[DFT-PBEsol] CdGeN2 (I-42d, tetragonal): computed smallest direct gap = 0.792 eV
[DFT (LDA)] LiC2N3 (Cmcm): formation energy = -0.20 eV per atom
[DFT (LDA)] KInBiH (P3m1): shear modulus (Hill average) = 14.68 GPa, Young's modulus (Hill average) = 36.52 GPa, elastic constant C11 = 65.32 GPa, elastic constant C12 = 22.61 GPa, elastic constant C13 = 13.53 GPa
[DFT-r2SCAN] Ga4AlP3Sb2 (Imm2, orthorhombic): hole mass (harmonic mean over directions) = 0.187 m_e
[DFT-r2SCAN] Ge2SnO4 (C2/m): volume = 14.3 Å³ per atom
[DFT-r2SCAN] W3MoO12 (I4mm), +2.4% uniaxial strain along [100]: median energy of the optical transitions = 4.535 eV, energy relative to the unstrained cell = 11.71 meV/atom, uniaxial stress, positive in tension = 11.26 GPa
[PET-OMAD-S (machine-learned potential)] SrCu2S2 (I4/mmm, tetragonal): lowest optical phonon at the zone centre (negative if imaginary) = 90.83 cm⁻¹
[DFT-r2SCAN] ScNiZnAl (F-43m, cubic): elastic constant C44 = 75.16 GPa, Poisson's ratio (Hill average) = 0.305, longitudinal speed of sound in a polycrystal = 5.863 km/s, transverse speed of sound in a polycrystal = 3.108 km/s, elastic Debye temperature = 422.8 K
[MACE-MPA-0+D3(BJ) (machine-learned potential)] In2Se5 (Cc, monoclinic): bulk modulus = 22 GPa
[r2SCAN+D4] hexagonal La2O2S (P-3m1, trigonal): computed band gap = 3.40 eV
[DFT-r2SCAN] Ni2CuIn (Fm-3m, cubic): density = 9.499 g/cm³, mean distance to the nearest neighbour = 2.561 Å, lattice constant a = 5.914 Å, mean distance from the In site to its 8 nearest neighbours = 2.561 Å
[SevenNet-0 (machine-learned potential)] Sc6RuSe2 (P-62m, hexagonal): formation energy = -0.91 eV per atom